When orthorhombic Y₄Ni₃Ag (Pmm2) is calculated with DFT (r2SCAN), the ρλ along the worst axis is 34.2 ×10⁻¹⁶ Ω m².